compound, symmetry, system, theory, remark, result
Mg₂ZnBeSe₄(110), I-4, -, r2SCAN, -, surface energy 0.50 J/m2
K₁₉BaO(CN₂)₈F₃(001), Cm, -, r2SCAN+rVV10, -, surface energy 0.35 J/m2
Na₅WSbS₈, I-4, "element: Na, temperature: 600, vacancies: 2", "PET-MAD corrected by r2SCAN, by classical dynamics", -, "log₁₀ of the sodium self-diffusion coefficient (or its upper limit) from molecular dynamics with a DFT-corrected interatomic potential at 600 K with 2% of Na sites vacant -4.68 cm²/s; log Na-ion conductivity (or upper bound) at 600 K with 2% Na vacancies 0.24 log₁₀ of S/cm; Arrhenius barrier E_act for Na diffusion at a vacancy fraction of 2% on Na sites, by MD with a DFT-corrected force field 0.09 eV"
CaZrSb2, Fd-3m, -, r2SCAN, -, formation energy per atom -0.99 eV per atom
RbCu2Ga3O6, R-3m, -, r2SCAN, with most of the surface rearranged, relative area of the most exposed facet family in the Wulff construction 71 %; flatness of the equilibrium crystal shape 1; elongation of the Wulff shape 1.07; Wulff crystal sphericity 0.85
AlTe(100), P2₁/c, -, r2SCAN+rVV10, -, E_vac − E_VBM 4.88 eV
Zn2GeSe4, I-4, -, HSE06, -, computed E_g 2.05 eV
BeB₁₀C₄, C2, -, HSE06, -, computed lowest direct bandgap 2.31 eV
TlBi15O8F32, P1, -, DD-RSH-CAM with spin-orbit coupling, -, computed E_g 5.31 eV
SrTeO4, Pbcn, -, r2SCAN, -, B_0 83 GPa
ZnCoS₂, I-42d, -, r2SCAN, -, B_0 76 GPa
Ba₄AgHgGeSb, P4/mmm, -, r2SCAN, -, shear modulus 19 GPa; E 47 GPa
PtV₂O₆, C2/c, -, r2SCAN, -, net magnetic moment μ 0.00 Bohr magnetons per atom
Ag₂BeSiTe₄, I-4, -, r2SCAN+rVV10, -, mass density 5.74 g/cm^3; E_hull (compound itself excluded from the hull) 4 meV atom⁻¹; atomisation energy per atom 3.31 eV per atom
Hf3MnCu3Be2, P-62m, -, PBEsol, -, shear modulus 55 GPa; E 145 GPa
BeMoO₄, I-4, -, HSE06, -, computed lowest direct bandgap 5.67 eV; computed band gap with SOC 5.52 eV